Simulation summary

| formula | system | functional | remark | new chlorine–hafnium bond length in the product [Å] |
|---|---|---|---|---|
| a-HfOF<sub>2</sub> | ligand transfer F* + BCl3 → Cl* + BFCl2, which hands Cl to a top Hf atom (originally bonded to 6 F), 1.39 nm² cell | r²SCAN+rVV10 | one site of one small amorphous model | 2.30 |